substitutional Si on the C site near the SiO₂/4H-SiC(11̄00) interface (0.2 Å from interface 1 in a-SiO₂, coordinated by 1 O and 3 Si) was studied in DFT-r2SCAN (remark: one site in one model; shallow levels aren't counted), where its q(E_F = E_VBM), 4H-SiC equals 1 e and its stable charge state at the CBM of 4H-SiC equals 0.00 e.
Within DFT-r2SCAN, a near-interface O vacancy in Al₂O₃/4H-SiC(0001) (2.2 Å from the C-face 4H-SiC (0001̄) interface (interface 2) into the amorphous Al₂O₃, bonded to 3 Al) (remark: one site in one model; shallow levels aren't counted; includes a wider rearrangement of the stack; a lower structure may be missing) is found to have a q(E_F = E_VBM), 4H-SiC of 2 e and a stable charge state at the CBM of 4H-SiC of 0.00 e.